{"compound": "ordered Hf0.5Ti0.5Si (010) surface", "space_group": "P2_1/m", "system": "5.5-Å-thick slab", "method": "AM05", "workfunction [eV]": 3.94}
{"compound": "inverse Heusler RuMn2Si", "method": "rev-vdW-DF2", "remark": "doubtful: the average over energy may be far from the value at the Fermi level itself, and can even change the other way", "degree of spin polarisation around EF [%]": 67.74}